monoclinic Ge4 Ni3 Pd1 [Pm] (under 15 GPa) was studied in DFT-LDA, where its density of states at the Fermi level equals 0.241 states/eV per atom.
orthorhombic Co1 Fe3 Ni2 P3 [Amm2] was studied in DFT (PBE), where its density of states at the Fermi level equals 0.805 states/eV per atom, its spin polarisation near the Fermi level equals -75.05 % and its largest spin moment on one atom equals 1.683 μB.
WC-type TaC [P-6m2] was studied in DFT (PBE), where its density of states at the Fermi level equals 0.846 states/eV per atom and its mean Fermi velocity equals 3.691 10⁵ m/s.
trigonal Ge2 Pb1 Si1 [P3m1] (under 1.5 GPa) was studied in PW91, where its density of states at the Fermi level equals 0.221 states/eV per atom and its mean Fermi velocity equals 4.313 10⁵ m/s.
ZrPbS [P4/nmm] (-3% biaxial strain in the (001) plane) was studied in DFT (PBE), where its density of states at the Fermi level equals 0.405 states/eV per atom and its mean in-plane stress, positive in tension equals -6.679 GPa.
Within DFT (PBE), cubic Mn [Fm-3m] (starting from orthorhombic Fmmm) is found to have a density of states at the Fermi level of 1.535 states/eV per atom, a mean Fermi velocity of 3.970 10⁵ m/s and an energy relative to the fcc structure of 0.00 meV/atom.
ScTiN2 [P4/mmm] was studied in r2SCAN meta-GGA, where its density of states at the Fermi level equals 0.283 states/eV per atom, its mean Fermi velocity equals 6.534 10⁵ m/s, its shear modulus (Hill average) equals 190.8 GPa, its Young's modulus (Hill average) equals 456.7 GPa, its elastic constant C11 equals 497.8 GPa and its elastic constant C12 equals 132.1 GPa.
Within LDA (VWN), orthorhombic Mn1 Ni4 Pd2 Pt1 [Pmmm] is found to have a density of states at the Fermi level of 1.580 states/eV per atom, a spin polarisation near the Fermi level of -48.66 % and a largest spin moment on one atom of 3.406 μB.